crystal	space group	method	result
NaLiEr2Te4	R-3m	optB86b-vdW	ρ_calc 6.22 g cm⁻³; energy above the lowest-energy combination of other phases 1 meV atom⁻¹
RaBiO2I	Cmcm	r2SCAN with spin-orbit coupling	r2SCAN spin splitting at the valence band maximum 0.000 meV; Rashba parameter at the VBM (r2SCAN) 0.00 eV Å; spin splitting at the bottom of the conduction band with the r2SCAN meta-GGA 0.000 meV; CBM Rashba splitting parameter calculated with r²SCAN 0.00 eV Å; valley splitting at the valence band maximum (r2SCAN) 0.000 meV
NaPb2FeO6	Pm	r2SCAN+U	formation energy per atom -1.32 eV per atom
RbPt2RhS6	P-31m	r2SCAN+rVV10	net magnetization 0.00 μ_B/atom